Computed values

* hydroxylated m-HfO2(-111) slab with 2.3 singly coordinated and 2.3 bridge-bonded OH groups per nm² of surface, surface Hf atom (bonded to 6 O, and to N of the adsorbate; 1.8 Å below the adsorbate-free surface's top heavy atom; one of 2 alike) beside the adsorbed product of the step O-H* + Mo(NtBu)2(NMe2)2 → O-Mo(NtBu)2(NMe2)* + HNMe2, surface coverage 0.76 nm⁻²: r²SCAN ΔSCF on r²SCAN+rVV10 geometries (remark: its lab check passed, but had no case like this; its calibration, in a metal, may not carry over; the product may have lower forms; less sure for a transition metal in a compound) Hf 4f7/2 core-level binding energy (CLBE, from the surface's pre-adsorption vacuum level, aligned to one measured peak) 21.35 eV